DFT results

Calculations on LaV2Al20 [Fd-3m] with DFT-r2SCAN yield an average La vibrational frequency ω_av of 120 cm⁻¹, an average V vibrational frequency ω_av of 264 cm⁻¹ and an average Al vibrational frequency ω_av of 241 cm⁻¹.
Calculations on Sr3MgGe2O8 [C2/c] with DFT-r2SCAN yield an average Sr vibrational frequency ω_av of 129 cm⁻¹, an average Mg vibrational frequency ω_av of 317 cm⁻¹, an average Ge vibrational frequency ω_av of 306 cm⁻¹ and an average O vibrational frequency ω_av of 415 cm⁻¹.
Calculations on KScTeSe [R3m] with r2SCAN+rVV10 yield an average K vibrational frequency ω_av of 124 cm⁻¹, an average Sc vibrational frequency ω_av of 183 cm⁻¹, an average Te vibrational frequency ω_av of 103 cm⁻¹ and an average Se vibrational frequency ω_av of 128 cm⁻¹.
Calculations on Mn2GeSe4 [Pnma] with DFT-r2SCAN yield an average Mn vibrational frequency ω_av of 128 cm⁻¹, an average Ge vibrational frequency ω_av of 199 cm⁻¹ and an average Se vibrational frequency ω_av of 139 cm⁻¹.
With DFT-r2SCAN, we obtain for Sr2BiRuO6 [P2_1/c] an average Sr vibrational frequency ω_av of 128 cm⁻¹, an average Bi vibrational frequency ω_av of 101 cm⁻¹, an average Ru vibrational frequency ω_av of 250 cm⁻¹ and an average O vibrational frequency ω_av of 343 cm⁻¹.
With DFT-r2SCAN, we obtain for Pt3CrO8 [P6_3mc] an average Pt vibrational frequency ω_av of 204 cm⁻¹, an average Cr vibrational frequency ω_av of 295 cm⁻¹ and an average O vibrational frequency ω_av of 502 cm⁻¹.
With DFT-r2SCAN, we obtain for Sc3CuO [Cmcm] an average Sc vibrational frequency ω_av of 209 cm⁻¹, an average Cu vibrational frequency ω_av of 133 cm⁻¹ and an average O vibrational frequency ω_av of 340 cm⁻¹.
Calculations on Cu2CdSnSe3S [Cm] with DFT-r2SCAN yield an average Cu vibrational frequency ω_av of 111 cm⁻¹, an average Cd vibrational frequency ω_av of 97 cm⁻¹, an average Sn vibrational frequency ω_av of 138 cm⁻¹, an average Se vibrational frequency ω_av of 151 cm⁻¹ and an average S vibrational frequency ω_av of 255 cm⁻¹.
Calculations on Cu2ZnGeTe4 [I-42m] with r2SCAN+rVV10 yield an average Cu vibrational frequency ω_av of 135 cm⁻¹, an average Zn vibrational frequency ω_av of 134 cm⁻¹, an average Ge vibrational frequency ω_av of 175 cm⁻¹ and an average Te vibrational frequency ω_av of 118 cm⁻¹.
With DFT-r2SCAN, we obtain for Cu2O3 [Cmmm] a phonon band centre of 362 cm⁻¹, a Debye temperature from the mean phonon frequency of 695 K, a largest frequency gap in the phonon band structure of 0 cm⁻¹, a phonon zero-point energy E_ZP of 67.4 meV/atom and a c_v at 298 K of 0.542 J/g·K.
Calculations on BaV2SiO8 [P-3] with DFT-r2SCAN yield an average Ba vibrational frequency ω_av of 84 cm⁻¹, an average V vibrational frequency ω_av of 435 cm⁻¹, an average Si vibrational frequency ω_av of 473 cm⁻¹ and an average O vibrational frequency ω_av of 465 cm⁻¹.
With r2SCAN+rVV10, we obtain for Ba2OI2 [Ibam] an average Ba vibrational frequency ω_av of 90 cm⁻¹, an average O vibrational frequency ω_av of 305 cm⁻¹ and an average I vibrational frequency ω_av of 65 cm⁻¹.